First-principles data

When the initial uptake of tricarbonyl(2,3-dimethylbutadiene)ruthenium with no inhibitor on bare C54-TiSi2(001) versus methylated amorphous SiO2 (a model of SiOCH), with 2.8 Si-CH3 and 1.4 OH per nm² (partial pressure of the precursor: 10 Pa) is calculated with transition-state theory on optB88-vdW//r2SCAN+rVV10 (no better than guessing on published processes) (remark: r2SCAN+rVV10 missed its lab check on sticking probabilities; first steps on ideal surfaces, not a film's selectivity; one patch of a glass that a learned potential made; the slab has a lower form; the slab may have a lower form; this approach missed its lab check on selectivity; uptake on SiOCH may be too low; uptake on TiSi2(001) may be too high), the lg of the uptake rate on TiSi$_2$(001) relative to that on SiOCH, at 150 °C is 10.5.